glaserite-type MoTl₂O₄; r2SCAN; formation energy -1.7 eV per atom
Pd2AlGe [P21/m]; r2SCAN; formation energy -0.6 eV per atom